Calculated properties

When AlMe2Cl adsorbed on Si(111) with one Cl on each top Si atom (coverage 0.87 per nm², intact) is calculated with RPA@PBEsol//r2SCAN+rVV10 (remark: not checked against measurements; counts from the monomer, though the vapour can be largely dimers), the adsorption energy (negative if bound) is -0.29 eV.

When atomic N adsorbed on bare Pt(111) (coverage 0.94 per nm²) is calculated with RPBE (remark: the same calculation in r2SCAN+rVV10 missed its lab check), the adsorption energy (negative if bound) is -4.50 eV and the adsorption energy (against half a free N2 molecule) is 0.57 eV.

When SF6 on the siloxane-terminated α-quartz SiO2(0001) surface (coverage 0.70 per nm², intact) is calculated with RPBE-D3//r2SCAN+rVV10 (remark: not checked against measurements), the adsorption energy (negative if bound) is -0.19 eV.

When SiCl4 adsorbed on diamond(111), with one H on each top C atom (coverage 1.14 per nm², intact) is calculated with rev-vdW-DF2//r2SCAN+rVV10 (remark: not checked against measurements), the adsorption energy (negative if bound) is -0.30 eV.

We ran r2SCAN+rVV10 on BF3 adsorbed on bare rutile-phase TiO2(110) (coverage 0.87 per nm², intact) (remark: not checked against measurements; depends on the slab's thickness; at best metastable, as a reacted form is lower in r2SCAN+rVV10) and found that its adsorption energy (negative if bound) is -1.15 eV.

We ran r2SCAN+rVV10//rev-vdW-DF2 on SiHF3 on the Ni/Si-terminated NiSi(010) surface (b < a < c setting) (remark: the same calculation in rev-vdW-DF2 missed its lab check; some starts fell apart, so it may be short-lived) and found that its adsorption energy (negative if bound) is -0.59 eV and its formation energy (against HF(g), SiH4(g) and H2(g)) is -4.75 eV.

We ran r2SCAN+rVV10 in VASP on POCl3 adsorbed on hydroxylated α-Al2O3(0001), with 15.3 bridging OH per nm² (coverage 0.73 per nm², intact) (remark: not checked against measurements) and found that its adsorption energy (negative if bound) is -0.58 eV.

We ran optB88-vdW//rev-vdW-DF2 on Si2Cl6 on CH3O-covered, Si-terminated NbSi2(10-12) (CH3O coverage 3.9 nm⁻²) (1.53 nm² cell) (remark: the same calculation in rev-vdW-DF2 missed its lab check on clean surfaces; the surface itself rearranges; the layer rearranges into a higher form than its reference, and a lower one may exist; an adsorbed state may be short-lived) and found that its adsorption energy (negative if bound) is -1.05 eV.

We ran r2SCAN+rVV10 on octafluorocyclobutane adsorbed on bare Ti(0001) (coverage 0.84 per nm², intact) (remark: this method missed its lab check; the slab's magnetism is unchecked; the slab's magnetism is probably much exaggerated; at best metastable, as a reacted form is lower in r2SCAN+rVV10) and found that its adsorption energy (negative if bound) is -0.31 eV.

We ran optB88-vdW//rev-vdW-DF2 on the Rh(acac)3 adsorbate on the (111) face of Rh bearing an adlayer of 7.6 hydrogen atoms per square nanometer (1.57 nm² cell, acac: acetylacetonate) (remark: the same calculation in rev-vdW-DF2 missed its lab check on clean surfaces) and found that its adsorption energy (negative if bound) is -2.30 eV and its change in adsorption energy from the clean surface (positive if weaker) is 0.22 eV.

When MoO2Cl2/OH:4H-SiC(0001), with each top-layer Si bonded to a single OH (coverage 1.02 per nm², intact) is calculated with r2SCAN+rVV10 (remark: not checked against measurements; an idealized termination), the adsorption energy (negative if bound) is -0.45 eV.

When MeOH adsorbed on amorphous InGaZnO4 with 6.9 OH per nm² (coverage 0.86 per nm², intact) is calculated with ωB97M-V//r2SCAN+rVV10 (remark: not checked against measurements; one small patch, and a learned potential made the glass; the surface is metastable, as it has a lower form; at best metastable, as a reacted form is lower in r2SCAN+rVV10), the adsorption energy (negative if bound) is -0.97 eV.

We ran r2SCAN+rVV10 on SiMe3(OMe) adsorbed on fluorinated monoclinic HfO2(-111), with 18.3 F per nm² (coverage 0.76 per nm², intact) (remark: not checked against measurements; the surface is metastable, as it has a lower form; a bond of the surface opens) and found that its adsorption energy (negative if bound) is -1.20 eV.

When TiCl4 adsorbed on fluorinated wurtzite ZnO(0001), with 5.6 bridging F per nm² (coverage 0.92 per nm², intact) is calculated with ωB97M-V//r2SCAN+rVV10 (remark: not checked against measurements; partly dissociated, with a bond stretched by over 18%; the slab has an unscreened polarization field; a bond of the surface opens), the adsorption energy (negative if bound) is -2.47 eV.

We ran optB88-vdW//rev-vdW-DF2 on adsorbed MoOF on Mo(321) (remark: the same calculation in rev-vdW-DF2 missed its lab check) and found that its adsorption energy (negative if bound) is -6.33 eV and its formation energy (against Mo(s), HF(g), H2O(g) and H2(g)) is -3.09 eV.

When acetylacetone (enol) adsorbed on hydroxylated bixbyite In2O3(111), with 3.4 bridging OH per nm² (coverage 0.56 per nm², intact) is calculated with RPBE-D3//r2SCAN+rVV10 (remark: not checked against measurements; at best metastable, as a reacted form is lower in r2SCAN+rVV10; a bond of the surface opens), the adsorption energy (negative if bound) is -0.33 eV.

When WCl5 adsorbed on AlN(0001) with NH2 on 3/4 of the top Al atoms and NH3 on the remaining 1/4 (coverage 1.00 per nm², intact) is calculated with HSE06-D3//r2SCAN+rVV10 (remark: not checked against measurements; the slab has an unscreened polarization field; a bond of the surface opens), the adsorption energy (negative if bound) is -1.18 eV.

We ran vdW-DF2 on H atom adsorbed on the clean W(110) surface (coverage 0.88 per nm²) (remark: the same calculation in r2SCAN+rVV10 missed its lab check) and found that its adsorption energy (negative if bound) is -2.95 eV and its adsorption energy (against half a free H2 molecule) is -0.50 eV.

When Ta(NMe2)5 adsorbed on a free monolayer of WSe2 (coverage 0.66 per nm², intact) is calculated with r2SCAN+rVV10 (remark: not checked against measurements), the adsorption energy (negative if bound) is -0.79 eV.

We ran RPBE//rev-vdW-DF2 on Ni(acac)2 adsorbed on Al/Ni-terminated NiAl(110) precovered with 1.8 acac per nm² (1.64 nm² cell, acac: acetylacetonate) (remark: the same calculation in rev-vdW-DF2 missed its lab check on clean surfaces) and found that its adsorption energy (negative if bound) is 0.91 eV and its change in adsorption energy from the clean surface (positive if weaker) is 0.84 eV.

When CH3NH2 adsorbed on Al-terminated RuAl(100) is calculated with rev-vdW-DF2 (remark: this method missed its lab check; the program warned about an electronic state), the adsorption energy (negative if bound) is -1.12 eV and the formation energy (against CH4(g), NH3(g) and H2(g)) is -0.08 eV.

We ran rev-vdW-DF2 on AlH2(EtCp) adsorbed on Al/Co-terminated CoAl(110) (remark: this method missed its lab check; some starts fell apart, so it may be short-lived) and found that its adsorption energy (negative if bound) is -3.94 eV and its formation energy (against Al(s), CH4(g) and H2(g)) is 3.78 eV.

We ran rev-vdW-DF2 on SiH3(NMe2) adsorbed on Ru(0001), with a full layer of H in fcc hollows (coverage 0.99 per nm², intact) (remark: not checked against measurements) and found that its adsorption energy (negative if bound) is -0.42 eV.

We ran ωB97M-V//r2SCAN+rVV10 on B2H6/MgO(100), clean surface (coverage 0.71 per nm², intact) (remark: not checked against measurements; at best metastable, as a reacted form is lower in r2SCAN+rVV10) and found that its adsorption energy (negative if bound) is -0.33 eV.

When adsorbed Al(N(CH3)2)F2 on γ-TiAl(110) with Al termination is calculated with rev-vdW-DF2 (remark: this method missed its lab check), the adsorption energy (negative if bound) is -2.52 eV and the formation energy (against Al(s), CH4(g), NH3(g), HF(g) and H2(g)) is -3.51 eV.

When the AlCl3 adsorption complex on clean Ir(111) (coverage 0.98 per nm², intact) is calculated with vdW-DF2 (remark: the same calculation in r2SCAN+rVV10 missed its lab check; counts from the monomer, though the vapour can be largely dimers), the adsorption energy (negative if bound) is -1.20 eV.

We ran r2SCAN+rVV10 on HBr adsorbed on Ge(100)-(2×1), with one H on each dimer atom (coverage 0.78 per nm², intact) (remark: not checked against measurements) and found that its adsorption energy (negative if bound) is -0.21 eV.

We ran RPBE-D3//r2SCAN+rVV10 on BuNH2 adsorbed on bare α-MoO3(010) (coverage 0.77 per nm², intact) and found that its adsorption energy (negative if bound) is -0.48 eV.

We ran ωB97M-V//r2SCAN+rVV10 on Cl2 adsorbed on hydroxylated rutile SnO2(110), with 4.7 terminal OH and 4.7 bridging OH per nm² (coverage 0.78 per nm², intact) (remark: not checked against measurements; depends on the slab's thickness) and found that its adsorption energy (negative if bound) is -0.31 eV.

We ran RPA+rSE@PBEsol//r2SCAN+rVV10 on SiCl4 adsorbed on Si0.5Ge0.5(100)-(2×1), with one Cl on each dimer atom (coverage 0.82 per nm², intact) (remark: not checked against measurements; one random arrangement of the alloy) and found that its adsorption energy (negative if bound) is -0.29 eV.

When GeH4/TiN(100), clean surface (coverage 0.86 per nm², intact) is calculated with rev-vdW-DF2 (remark: the same calculation in r2SCAN+rVV10 missed its lab check; the program warned about an electronic state), the adsorption energy (negative if bound) is -0.36 eV.

When HF adsorbate on a GaAs(100)-(2×2) slab ending in As dimers that each hold one H atom (coverage 0.78 per nm², intact) is calculated with r2SCAN+rVV10 (remark: not checked against measurements), the adsorption energy (negative if bound) is -0.32 eV.